DFT results

With transition-state theory on ωB97M-V//r²SCAN+rVV10, we obtain for tetrakis(dimethylamido)zirconium adsorbed on a full inhibitor layer of acetic acid (bound by AcOH + OH* → C2H3O2* + H2O; 3.4 per nm²) on amorphous SiO₂ with 4.1 OH/nm² (1.45 nm² cell, gas at 10 Pa) (remark: not checked against measurements; one patch of a glass that a learned potential made; the slab has a lower form; with estimated vibrations) a log10 of the equilibrium fractional coverage by the intact molecule, ignoring reactions (250 °C) of -7.8.